Computed values

We ran HSE06 on a neutral P vacancy defect (next to 2 B) in AlAsB2P2 (Cmc2_1) (72-atom cell, from the pure elements) (remark: doubtful: it includes the strain energy of another functional's geometry) and found that its formation energy E_f is 2.99 eV.